formula & symmetry & functional & result & expt. \\
\hline
thallium cobalt chloride Tl3CoCl5 & I4/mcm & r²SCAN+U+rVV10 & magnitude of the Co spin magnetic moment with spin-orbit coupling 2.57 Bohr magnetons & - \\
CuTa2O6 & Pmmm & r²SCAN & effective density of states in the valence band at 300 K 6.4e+19 per cm³; energy offset ΔE to the next same-spin valence band 0.03 eV; magnitude of the VBM offset between spin channels 0.14 eV & - \\
magnesium rhodium silicide MgRhSi3 & Imm2 & r²SCAN & R(450 nm) 58 %; R(550 nm) 56 %; R(633 nm) 60 %; R(650 nm) 60 % & - \\
Ho2SiO4Se & Pbcm & r²SCAN & electron DOS mass mde 3.2 m0; Nc at 300 K 1.5e+20 per cm³; energy distance from the lowest conduction band to the next 0.01 eV; mh 0.94 m0; effective hole mass for density of states calculations 4.2 m0; effective density of states in the valence band at 300 K 2.2e+20 per cm³ & - \\
calcium palladium boride CaPd4B & Pnma & r²SCAN & NN Pd–B separation 2.06 Å; NN Ca–Pd separation 2.94 Å & - \\
MgPdAuSn & F-43m & r²SCAN & G 22.4 GPa; E 62.8 GPa; Poisson's ratio σ 0.40; ρ_calc 10.4 g/cm³; bulk modulus of elasticity 106 GPa; universal elastic anisotropy (AU) 5.8 & - \\
C17H11NO & P-1 & r²SCAN+rVV10 & Bader partial charge averaged over C sites 0.10 e; Bader partial charge averaged over H sites 0.06 e; Bader partial charge averaged over O sites -1.15 e; Bader partial charge averaged over N sites -1.28 e & - \\
ordered Rb1.5Na0.5PdAs & Pm & r²SCAN+rVV10 & site-resolved magnetic moment (Pd) 0.06 Bohr magnetons & - \\
Ag-Zn-Ga compound Ag2ZnGa & Fm-3m & r²SCAN & Bader partial charge averaged over Ag sites -0.27 e; Bader partial charge averaged over Zn sites 0.34 e; Bader partial charge averaged over Ga sites 0.20 e & - \\
Y-Ag-Au-Ga compound Y2AgAu3Ga4 & P-4m2 & r²SCAN & ratio of absorption cross-section to particle volume for a small sphere suspended in water at wavelengths of 400 to 700 nm 21 μm²/μm³; ratio of absorption cross-section to particle volume for a small sphere suspended in water at wavelengths of 700 to 1350 nm 5.9 μm²/μm³ & - \\
Na2SO4-III & - & r²SCAN & distance to the convex hull 0.0 meV atom⁻¹; cohesive energy 4.32 eV/atom; ρ_calc 2.74 g/cm³ & density 2.697 g/cm³ (III, 298 K); Na2SO4 (Fddd): cohesive energy 2877.2 kJ/mol, or 4.26 eV per atom (298 K) \\
C12H11IN2S & Cc & r²SCAN+rVV10 & G 4.4 GPa; E 11.7 GPa; Poisson's ratio σ 0.33; ρ_calc 1.88 g/cm³; bulk modulus of elasticity 11.3 GPa; universal elastic anisotropy (AU) 5.1 & - \\
ordered ScSe0.8S0.2 & Immm & r²SCAN & Bader partial charge averaged over Sc sites 1.58 e; Bader partial charge averaged over Se sites -1.55 e; Bader partial charge averaged over S sites -1.70 e & - \\
bismuth magnesium sulfide Bi2MgS4 & C2/m & r²SCAN & n(Bi 6s) per atom summed over filled states 1.9; mean energy of the filled bismuth 6s states measured from the valence band edge -10.02 eV; n(Bi 6p) per atom summed over filled states 2.2; n(S 3p) per atom summed over filled states 4.9; mean energy of the filled sulfur 3p states measured from the valence band edge -2.23 eV & - \\
Ni-Rh-Pt compound NiRh2Pt & I-4m2 & r²SCAN & N(EF) with SOC 1.24 per eV per atom; cohesive energy including spin-orbit coupling 5.10 eV/atom & - \\
Na5Tb4Si4O16F & I-4 & r²SCAN & compression modulus 117 GPa & - \\
magnesium palladium antimonide MgPd5Sb & P4/mmm & r²SCAN & bulk resistivity times mean free path along the axis where the product is largest 20.7 ×10⁻¹⁶ Ω m² & - \\
zircon-type PaSiO4 & - & r²SCAN & mean Bader atomic volume of protactinium 16.3 Å³; mean Bader atomic volume of silicon 2.8 Å³; mean Bader atomic volume of oxygen 14.8 Å³ & - \\
hafnium platinum germanide HfPtGe & Pnma & r²SCAN & mean Bader atomic volume of hafnium 13.6 Å³; mean Bader atomic volume of platinum 20.6 Å³; mean Bader atomic volume of germanium 16.1 Å³ & - \\
Ba2VF6 & P21/c & r²SCAN+U & C44 24.5 GPa; C55 17.6 GPa; C66 24.7 GPa; C15 5.3 GPa; C25 -0.8 GPa; C35 11.8 GPa & - \\
Ta-Ni compound Ta3Ni4 & I4/mmm & r²SCAN & tantalum 5d density of states at the Fermi energy per eV per tantalum atom 0.47; nickel 3d density of states at the Fermi energy per eV per nickel atom 0.28 & - \\
lanthanum aluminum telluride La6AlTe5 & C2/m & r²SCAN+rVV10 & electronic DOS at the Fermi energy 0.50 per eV per atom & - \\
strontium palladium gold arsenide Sr2Pd3AuAs4 & P-4m2 & r²SCAN & wavelength of the dip in reflectivity 400 nm; dip reflectance 27 % & - \\
molybdenum chromium silicide Mo3Cr3Si2 & R32 & r²SCAN & electronic DOS at the Fermi energy 0.53 per eV per atom & - \\